r2SCAN+rVV10 run on MeSH adsorbed on bare Mo(110), 0.89 intact molecules per nm² (remark: at best metastable, as a reacted form is lower in r2SCAN+rVV10) finished: length of the shortest adsorbate-to-surface S-Mo bond = 2.43 Å, largest Δd(S-H) on adsorption = 0.019 Å, largest Δd(S-C) on adsorption = 0.014 Å, largest Δd(C-H) on adsorption = 0.004 Å